Simulation summary

Formula; Symmetry; System; Theory; Result
Ru-Co-Al compound RuCoAl2; P4/mmm; -; DFT-LDA; "density of electronic states g(E) within roughly 0.2 eV on either side of the Fermi level 0.577 states/eV per atom; average band velocity magnitude at EF 4.141 10⁵ m/s"
niobium zirconium oxide NbZr2O6; P-3m1; -; GGA-PBE; ΔHf -3.02 eV atom⁻¹
tin cadmium telluride SnCdTe2; P-6m2; -; revPBE; density of electronic states g(E) within roughly 0.2 eV on either side of the Fermi level 0.169 states/eV per atom
silver zinc oxide Ag2ZnO2; P21/c; -; vdW-DF-cx; ΔHf -0.64 eV atom⁻¹
Gd2GeSi; Amm2; -1.6% equibiaxial strain in (001); GGA-PBEsol; "density of electronic states g(E) within roughly 0.2 eV on either side of the Fermi level 0.646 states/eV per atom; average band velocity magnitude at EF 3.443 10⁵ m/s; spin polarization near EF -23.02 %; max. atomic spin moment ms 6.895 μ_B; strain energy 7.336 meV per atom; avg. in-plane stress (+ = tension) -3.249 GPa"
Rh-Co-Pd compound RhCoPd2; C2/m; -; SevenNet-l3i5 (machine-learned potential); ΔHf 0.11 eV atom⁻¹
HfZrTi2O8; Imm2; -; GGA-PBE; ΔHf -3.19 eV atom⁻¹
indium gallium phosphide InGaP2; P3m1; -; PET-MAD-S 1.6+D3(BJ) (machine-learned potential); ΔHf -0.39 eV atom⁻¹